DFT results

At the r²SCAN+rVV10 level, the reaction O-H* + SiH2(NEt2)2 → O-SiH(NEt2)2* + H2 (SiH2(NEt2)2 = bis(diethylamino)silane) on non-crystalline SiO2 with 4.1 surface OH groups per square nanometer (1.45 nm² surface unit cell) (remark: this method missed its lab check on barriers; one patch of a glass that a learned potential made; the slab has a lower form) shows an apparent barrier (transition state vs. separated reactants) of 0.21 eV.

At the r²SCAN+rVV10 level, the reaction Hf(NMe2)4 → C8H23HfN4* + H* (by C-H scission; Hf(NMe2)4 = tetrakis(dimethylamido)hafnium) at a full inhibitor layer of chlorotrimethylsilane (bound by SiMe3Cl → SiC3H8Cl* + ½ H2; 1.9 per nm²) on bare Ru(0001) (1.57 nm² cell) (remark: not checked against measurements; an unconfirmed saddle; other bonds change too; the inhibitors move aside, over an unknown barrier) shows an apparent barrier (transition state vs. separated reactants) of -1.87 eV and a transition-state energy difference between the inhibited and uninhibited surfaces (inhibited − uninhibited, each at its best site) of 1.70 eV.

According to rev-vdW-DF2//r²SCAN+rVV10, the reaction [C5H7O2]* + HfCpCl3 → Cl* + [C5H7O2]Hf(C5H5)Cl2* (HfCpCl3 = trichloro(cyclopentadienyl)hafnium) at a full inhibitor layer of acetylacetone (enol) (bound by Hacac → C5H7O2* + ½ H2; 2.7 per nm²) on clean (110) surface of tungsten (1.48 nm² surface unit cell) (remark: not checked against measurements; from a constrained structure, not a true saddle) has an apparent barrier (transition state vs. separated reactants) of 1.44 eV and a transition-state energy relative to the adsorbed state of 1.92 eV.

At the optB88-vdW//r²SCAN+rVV10 level, the reaction O-H* + Si3H8 → O-SiH(SiH3)2* + H2 on non-crystalline Al2O3 with 7.2 surface OH groups per square nanometer (1.11 nm² surface unit cell) (remark: r2SCAN+rVV10 missed its lab check on barriers; a higher saddle may lie on the way; one patch of a glass that a learned potential made; other bonds change too; the slab has a lower form) shows an apparent barrier (transition state vs. separated reactants) of 0.12 eV.

At the r²SCAN+rVV10 level, the reaction Ru(tmm)(CO)3 → Ru(tmm)(CO)2* + CO* (Ru(tmm)(CO)3 = tricarbonyl(trimethylenemethane)ruthenium) at a full inhibitor layer of butanal (bound by butanal → C4H7O* + ½ H2; 5.6 per nm²) on TiN(100) (clean surface) (1.78 nm² surface unit cell) (remark: not checked against measurements; a higher saddle may lie on the way; from a constrained structure, not a true saddle; the inhibitors move aside, over an unknown barrier) shows an apparent barrier (transition state vs. separated reactants) of 2.08 eV and a transition-state energy difference between the inhibited and uninhibited surfaces (inhibited − uninhibited, each at its best site) of 2.85 eV.

At the r²SCAN+rVV10 level, the reaction [C2H5O]* + Mo(cht)(CO)3 → [C2H5O]Mo(cht)(CO)2* + CO (Mo(cht)(CO)3 = tricarbonyl(cycloheptatriene)molybdenum) at a full inhibitor layer of ethanol (bound by EtOH → C2H5O* + ½ H2; 5.9 per nm²) on clean (110) surface of molybdenum (1.54 nm² surface unit cell) (remark: not checked against measurements; from a constrained structure, not a true saddle; the constraint may raise the top) shows an apparent barrier (transition state vs. separated reactants) of 1.59 eV and a transition-state energy relative to the adsorbed state of 2.16 eV.

At the r²SCAN+rVV10 level, the reaction O-[C4H12NSi]* + MoO2Cl2 → O-MoOCl2(O[C4H12NSi])* at a full inhibitor layer of bis(dimethylamino)dimethylsilane (bound by SiMe2(NMe2)2 + H* → SiC4H12N* + C2H7N; 2.0 per nm²) on β-Si3N4(0001) surface terminated with 6.0 OH nm⁻² and 6.0 NH nm⁻² (1.50 nm² surface unit cell) (remark: not checked against measurements; from a constrained structure, not a true saddle; the slab has a lower form) shows an apparent barrier (transition state vs. separated reactants) of 1.78 eV and a transition-state energy relative to the adsorbed state of 2.44 eV.

According to r²SCAN+rVV10, the reaction RuCp2 → C10H9Ru* + H* (by C-H scission; RuCp2 = bis(cyclopentadienyl)ruthenium) at a full inhibitor layer of acetylacetone (enol) (bound by Hacac → C5H7O2* + ½ H2; 2.7 per nm²), less one molecule per cell, on clean (111) surface of copper (1.48 nm² surface unit cell) (remark: not checked against measurements; the inhibitors move aside, over an unknown barrier) has an apparent barrier (transition state vs. separated reactants) of 0.33 eV, a transition-state energy relative to the adsorbed state of 1.35 eV, a transition-state energy difference between the inhibited and uninhibited surfaces (inhibited − uninhibited, each at its best site) of 0.11 eV and an energy change of reaction from isolated reactants to adsorbed products of -0.65 eV.

According to r²SCAN on r²SCAN+rVV10 geometries, the reaction In-O + H2O → In-OH + H-O of one molecule with one In-O bond in InGaZnO4 glass (at one 2.13 Å bond chosen for a low-lying TS, where the attacked In has 5 O neighbors and the leaving O has 1 Ga and 2 In, at 94° and 120° to the bond) (remark: barely checked against measurements; a learned potential made the glass; probably about 0.2 eV too low, to judge by coupled cluster on molecules; the search is unsure in glasses with a metal; the attacked bond doesn't fully break) has a TS energy (relative to the isolated molecule and bare glass) of 0.26 eV.

According to r²SCAN+rVV10, the reaction O-H* + MoOF4 → O-MoOF3* + HF on non-crystalline HfO2 with 6.7 surface OH groups per square nanometer (1.19 nm² surface unit cell) (remark: this method missed its lab check on barriers; one patch of a glass that a learned potential made; the products lie above the transition state; the saddle covers only part of the step) has an apparent barrier (transition state vs. separated reactants) of -1.51 eV.

At the r²SCAN+rVV10 level, the reaction O-H* + HfCl4 → O-HfCl3* + HCl at a full inhibitor layer of butylphosphonic acid (bound by BuPO3H2 + OH* → PC4H10O3* + H2O; 4.5 per nm²), less one molecule per cell, on hydroxylated monoclinic ZrO2(-111), with 4.5 bridging OH per nm² (1.33 nm² cell) (remark: not checked against measurements; from a constrained structure, not a true saddle; the reference layer relaxed to a lower form; the true top may be higher) shows an apparent barrier (transition state vs. separated reactants) of 0.15 eV, a transition-state energy relative to the adsorbed state of 0.62 eV and a transition-state energy difference between the inhibited and uninhibited surfaces (inhibited − uninhibited, each at its best site) of 2.51 eV.